First-principles data

We ran DFT (LDA) on Sc_Ti in MAX-phase CGaTi2 (1 out of 16) and found that its density of states within about 0.4 eV of the Fermi level is 0.427 states/eV per atom.

We ran DFT-r2SCAN on Ir_Co (site 2 of 4) in Co8HfMg3 (space group #156) (1 out of 24) and found that its density of states within about 0.4 eV of the Fermi level is 0.823 states/eV per atom, its spin polarisation near the Fermi level is -53.99 %, its net spin moment of the cell is 33.31 μB and its largest spin moment on one atom is 1.767 μB.

We ran DFT-PBEsol on neutral H_i in BaGe2YZn2 (space group #194) (36-atom supercell) and found that its density of states within about 0.4 eV of the Fermi level is 0.464 states/eV per atom.

When Sc6GeS5 (space group C2/m) is calculated with DFT-HSE06, the density of states within about 0.4 eV of the Fermi level is 0.356 states/eV per atom.

We ran r2SCAN+SOC on YZn2Zr (space group #225) and found that its density of states within about 0.4 eV of the Fermi level is 0.849 states/eV per atom.

When Co_Pt (site 2 of 4) in Pt9SnZr2 (space group #123) (1 out of 18) is calculated with r2SCAN+rVV10, the density of states within about 0.4 eV of the Fermi level is 0.259 states/eV per atom, the spin polarisation near the Fermi level is -35.10 %, the net spin moment of the cell is 1.284 μB and the largest spin moment on one atom is 1.613 μB.

When Hf_Zr (next to 6 C) in C3In2N3Zr8 (space group #164) (1 out of 24) is calculated with DFT-HSE06 (remark: doubtful), the density of states within about 0.4 eV of the Fermi level is 0.207 states/eV per atom.

We ran DFT-HSE06 on Zr_Sr in NiSn3Sr (space group #107) (1 out of 5) and found that its density of states within about 0.4 eV of the Fermi level is 0.324 states/eV per atom.

When Au2Pd3Pt (space group #123) is calculated with DFT (LDA), the density of states within about 0.4 eV of the Fermi level is 1.155 states/eV per atom.

We ran vdW-DF-cx on IrNi2PdSi2 (space group #99) and found that its density of states within about 0.4 eV of the Fermi level is 0.403 states/eV per atom.

We ran DFT-HSE06 on a neutral C vacancy in HfZrCGe (space group P-6m2) (32-atom cell) and found that its density of states within about 0.4 eV of the Fermi level is 0.357 states/eV per atom.

When P_S (next to 2 Nb and 1 W) in a sheet of NbS2Te2W (1 out of 12) is calculated with DFT-HSE06 (remark: doubtful: the cells may differ in a second way, such as a distortion that only some of them made, so their differences needn't come from the stated change), the density of states within about 0.4 eV of the Fermi level is 0.270 states/eV per atom.

We ran SOGGA on Cd_In (next to 2 As and 2 N) in Al2As3In2N (space group #38) (25% Cd doping) and found that its density of states within about 0.4 eV of the Fermi level is 0.255 states/eV per atom.

When MoNb2P5Ta2 (space group #187) is calculated with r2SCAN+SOC, the density of states within about 0.4 eV of the Fermi level is 0.287 states/eV per atom.

We ran DFT-HSE06 on neutral Al_i in Al4Au8Ca (space group #12) (26-atom supercell) and found that its density of states within about 0.4 eV of the Fermi level is 0.256 states/eV per atom.

When neutral La_i in La10O3Sn4 (space group #139) (34-atom supercell) is calculated with optB88-vdW, the density of states within about 0.4 eV of the Fermi level is 0.864 states/eV per atom.

We ran DFT-HSE06 on a neutral Mo vacancy (next to 4 Mo and 4 Nb) in Nb7Mo5 (space group Cmmm) (24-atom cell) and found that its density of states within about 0.4 eV of the Fermi level is 0.782 states/eV per atom.

We ran BEEF-vdW on PtTe4Ti (space group #164) and found that its density of states within about 0.4 eV of the Fermi level is 0.548 states/eV per atom.

When W_Ti in OScTi (space group #129) (1 out of 8) is calculated with DFT-PBEsol, the density of states within about 0.4 eV of the Fermi level is 0.779 states/eV per atom.

When Si_Ge (next to 1 Ge, 3 Pd and 5 Zr) in Ge2PdZr2 (space group #12) (1 out of 12) is calculated with DFT-PBEsol, the density of states within about 0.4 eV of the Fermi level is 0.482 states/eV per atom.

When neutral Ni_Si in Mg2Ni3Si (space group #166) (24-atom supercell) is calculated with DFT-HSE06, the density of states within about 0.4 eV of the Fermi level is 0.371 states/eV per atom.

We ran MGGAC on Mn8N (space group Fm-3m) and found that its density of states within about 0.4 eV of the Fermi level is 0.817 states/eV per atom, its spin polarisation near the Fermi level is -44.69 % and its largest spin moment on one atom is 3.832 μB.

When a neutral F vacancy (site 6 of 6) in AuSb2F12 (space group P-1) (30-atom cell) is calculated with HSE06+D3(BJ) (remark: doubtful: the average over energy may be far from the value at the Fermi level itself, and can even change the other way), the density of states within about 0.4 eV of the Fermi level is 0.173 states/eV per atom.

When neutral Mn_Nb in MnNb6Rh (space group #200) (32-atom supercell) is calculated with DFT-PBEsol (remark: doubtful), the density of states within about 0.4 eV of the Fermi level is 0.942 states/eV per atom, the spin polarisation near the Fermi level is 0.90 %, the net spin moment of the cell is 1.609 μB and the largest spin moment on one atom is 1.772 μB.

When vanadium substituting for Hf in AlCuHfIr (space group #216) (1 out of 8) is calculated with BLYP, the density of states within about 0.4 eV of the Fermi level is 0.561 states/eV per atom.

We ran AM05 on FeSi2 (space group P4/mmm) and found that its density of states within about 0.4 eV of the Fermi level is 0.418 states/eV per atom.

We ran DFT-HSE06 on Sn_Te in PtTe2 (space group #164) (8.33% Sn doping) and found that its density of states within about 0.4 eV of the Fermi level is 0.232 states/eV per atom.

We ran DFT-PBEsol on Co_Fe (4-fold site) in parahibbingite (ClFe2H3O3) (1 out of 8) and found that its density of states within about 0.4 eV of the Fermi level is 0.520 states/eV per atom, its spin polarisation near the Fermi level is -96.05 %, its net spin moment of the cell is 31 μB and its largest spin moment on one atom is 3.611 μB.

We ran DFT-PBEsol on neutral In_Sn (site 2 of 3) in InRh3Sn4Sr2 (space group #115) (30-atom supercell) and found that its density of states within about 0.4 eV of the Fermi level is 0.599 states/eV per atom.

We ran HSE03 on neutral V_Sc in OSc3 (space group #182) (24-atom supercell) and found that its density of states within about 0.4 eV of the Fermi level is 0.927 states/eV per atom.

We ran DFT-PBEsol on Zn_Si in Pd5Si2Y2 (space group #123) (1 out of 8) and found that its density of states within about 0.4 eV of the Fermi level is 0.377 states/eV per atom.

We ran DFT-r2SCAN on a neutral Sc vacancy in LaScAl4 (space group C2/m) (36-atom cell) and found that its density of states within about 0.4 eV of the Fermi level is 0.518 states/eV per atom.